{"compound": "hexagonal Si2W", "space_group": "P6222", "system": "substitutional bromine impurity at the silicon site (Br_{Si}), site fraction 1/18", "method": "LDA", "calculated E_LUMO − E_HOMO [eV]": 0.000}
{"compound": "AlCa6Zn", "space_group": "C2/m", "system": "neutral calcium-on-zinc antisite defect (Ca_{Zn}), 32 atoms/cell", "method": "r²SCAN", "avg. 1NN radial relaxation around the defect (+ outward, − inward) [Å]": 0.263, "displacement d_max of the most displaced host atom [Å]": 0.274}
{"compound": "AuBaGa2", "space_group": "R-3m", "system": "(11-20)-oriented surface, slab thickness = 4.4 Å", "method": "TM", "remark": "doubtful: it includes the strain energy of another functional's geometry", "surface energy σ [J/m^2]": 0.89}
{"compound": "ordered As2S1.5Te1.5", "space_group": "Cm", "system": "2D form, 2-layer stack", "method": "HSE06@PBE", "calculated band gap E_g [eV]": 0.53}
{"compound": "Ag2InMg2", "space_group": "P4/mbm", "system": "(100)-oriented surface, slab thickness = 3.8 Å", "method": "mBEEF", "remark": "doubtful: it includes the strain energy of another functional's geometry", "surface energy σ [J/m^2]": 0.82}
{"compound": "Ag3As2K3", "space_group": "R-3m", "method": "LAK", "reciprocal of the direction-averaged inverse hole effective mass [mₑ]": 0.712}
{"compound": "Ir2RhCo3", "space_group": "P3m1", "method": "r²SCAN", "density of states N(E) averaged over approximately E_F ± 0.2 eV [states/eV per atom]": 0.935, "degree of spin polarisation around E_F [%]": -34.62, "polycrystalline shear modulus in the Voigt-Reuss-Hill approximation [GPa]": 142.9, "Hill-averaged Young's modulus [GPa]": 361.4, "elastic stiffness constant C11 [GPa]": 518.0, "elastic stiffness constant C12 [GPa]": 161.6}
{"compound": "BiSb3Se4Te2", "space_group": "Cm", "system": "2D form, 1-layer slab", "method": "rev-vdW-DF2", "heat of formation [eV per atom]": -0.16}
{"compound": "NbPd", "space_group": "C2/m", "method": "GGA-PBEsol", "incompressibility [GPa]": 202}
{"compound": "Li2SnF6", "space_group": "P42/mnm", "system": "neutral F vacancy (site 1 of 2), 36-atom cell, from the pure elements", "method": "BLYP", "remark": "doubtful: it includes the strain energy of another functional's geometry", "energy of formation [eV]": 4.18}
{"compound": "Fe2Co", "space_group": "P-6m2", "method": "LDA", "density of states N(E) averaged over approximately E_F ± 0.4 eV [states/eV per atom]": 1.602}
{"compound": "CoNiSi3Zr3", "space_group": "Amm2", "system": "substitutional gold impurity at the nickel site (Au_{Ni}), site fraction 1/6", "method": "r²SCAN", "density of states N(E) averaged over approximately E_F ± 0.4 eV [states/eV per atom]": 0.627}
{"compound": "GaAl4P2As3", "space_group": "I-4m2", "system": "(100) surface, 7.9 Å film", "method": "r²SCAN", "calculated min. direct gap [eV]": 1.979}
{"compound": "AlRu2Si", "space_group": "P4/mmm", "method": "MVS", "density of states N(E) averaged over approximately E_F ± 0.4 eV [states/eV per atom]": 0.422}
{"compound": "Hf3Si2", "space_group": "P4/mbm", "system": "substitutional lutetium impurity at the hafnium site (Lu_{Hf}) (4-fold site), site fraction 1/24", "method": "r²SCAN", "substitution energy [eV]": 0.64}
{"compound": "MoTa6", "space_group": "R-3", "system": "(10-10)-oriented surface, slab thickness = 10.5 Å", "method": "r²SCAN", "average nearest-neighbour interatomic distance [Å]": 2.733, "slab thickness between the outermost nuclei [Å]": 9.773, "separation of the closest pair of atoms [Å]": 2.674}
{"compound": "Mn6ZnGeN2", "space_group": "P4/mmm", "system": "Co substituting for Zn, 1 in 4", "method": "r²SCAN", "remark": "doubtful", "unit-cell parameter a [Å]": 3.992, "unit-cell edge length c [Å]": 7.868, "doped-site bond distance d_avg, averaged over the 12 nearest neighbours [Å]": 2.762, "relative change in volume per atom [%]": -0.983}
{"compound": "BiI2O2Y", "space_group": "P4mm", "system": "neutral iodine-on-bismuth antisite defect (I_{Bi}), 24-atom supercell, elemental reference states", "method": "optB86b-vdW", "remark": "doubtful: it includes the strain energy of another functional's geometry", "energy of formation [eV]": 3.80}
{"compound": "ordered Sn0.25Ge0.75", "space_group": "P-1", "system": "substitutional indium impurity at the tin site (In_{Sn}) (next to 2 Ge and 2 Sn), site fraction 1/8", "method": "HSE", "remark": "doubtful: it includes the strain energy of another functional's geometry", "substitution energy [eV]": 0.19}
{"compound": "Ca3Pt7Zn2", "space_group": "C2/m", "system": "Al substituting for Zn, 1 in 6", "method": "HSE", "density of states N(E) averaged over approximately E_F ± 0.4 eV [states/eV per atom]": 0.373}
{"compound": "Ge4MoRu", "space_group": "P21/m", "system": "(010)-oriented surface, slab thickness = 3.5 Å", "method": "r²SCAN", "work function φ [eV]": 4.65}
{"compound": "AlAuTi", "space_group": "F-43m", "method": "MS0", "mean atomic volume [Å³/atom]": 18.5}
{"compound": "Cd3HgS6Zn2", "space_group": "P3m1", "system": "substitutional nitrogen impurity at the sulfur site (N_{S}) (site 5 of 6), site fraction 1/18", "method": "SevenNet-l3i5 (machine-learned potential)", "substitution energy [eV]": 3.26}
{"compound": "PdPt2", "space_group": "I4/mmm", "system": "neutral vacant palladium site (Va_{Pd}), 27 atoms/cell", "method": "optB88-vdW", "density of states N(E) averaged over approximately E_F ± 0.4 eV [states/eV per atom]": 1.507}